Calculated properties

double perovskite Sr2NiTeO6 (C2/m), on the lattice of Sr2ZnTeO6 by DFT-PBE => largest spin moment on one atom 1.571 μB
Ti3Ta4C7 (Cm), -2% biaxial strain in the (001) plane by DFT-PBEsol (remark: doubtful) => energy relative to the unstrained cell 18.92 meV/atom
Pb2Rb2H5Br (P4/mmm) by DFT-PBE => volume 24.4 Å³/atom
Co6ZrGe3Si3 (P-6m2), +0.8% uniaxial strain along [1-100] by LAK => density of states within about 0.4 eV of the Fermi level 0.503 states/eV per atom
Lu2YLaO6 (P4/mmm) by DFT-PBEsol => lowest optical phonon at the zone centre (negative if imaginary) -256.8 cm⁻¹
Pb2SnSr (P4/mmm), at 1 GPa by DFT-PBEsol (remark: doubtful) => density of states within about 0.2 eV of the Fermi level 0.337 states/eV per atom, mean Fermi velocity 4.913 10⁵ m/s
cinnabar mercury telluride, on the lattice of CdTe by HSE06@PBE => calculated band gap 0.68 eV [experiment: unstrained HgTe (F-43m): band gap 0.0 eV (300 K)]
Al5InSb6 (P31m), +2.4% biaxial strain in the (10-10) plane by DFT-PBE => lattice constant c 7.482 Å, density 4.208 g/cm³, mean distance to the nearest neighbour 2.727 Å, shortest distance from Al to its first shell of neighbours 2.697 Å, longest distance from Al to its first shell of neighbours 2.763 Å, strain normal to the (10-10) plane -1.313 %